* Rh5Ge2Si (Pbam), (100) surface, 13.4 Å film: r2SCAN+D3(BJ) density of states N(E) averaged over approximately E<sub>F</sub> ± 0.2 eV 0.616 states/eV per atom
* O<sub>8</sub>Pb<sub>5</sub>Sr<sub>3</sub> (Cm): vdW-DF-C09 (remark: doubtful: it includes the strain energy of another functional's geometry) enthalpy of mixing ΔH<sub>mix</sub> from the Pbcm end members PbO and SrO 13.86 meV/atom
* BCl<sub>2</sub>CsO<sub>3</sub>Zn<sub>2</sub> (R32): PBEsol+D3 formation energy per atom -1.95 eV/atom
* B<sub>2</sub>Sc<sub>2</sub>Ta (C2/c): HSE06 hybrid DFT formation energy per atom -0.27 eV/atom
* Sb<sub>3</sub>Se<sub>4</sub> (R-3m): HSE12s calculated energy band gap 0.00 eV
* Cd<sub>2</sub>SSe<sub>4</sub>Zn<sub>3</sub> (C2), (100) face, 4.6 Å film: HSE06 hybrid DFT mean nearest-neighbour distance 2.405 Å, separation of the film's two opposite outermost atomic planes 3.623 Å, separation of the closest pair of atoms 2.310 Å
* Br<sub>6</sub>K<sub>2</sub>Os (C2/m), (110) face, 5.9 Å film: mBEEF ionization potential (IP) 5.78 eV
* Ba2LaRuO6 (P-1), Mn substituting for Ru, 1 in 4: BLYP (remark: not the ground state; doubtful: it includes the strain energy of another functional's geometry) energy of substitution -1.34 eV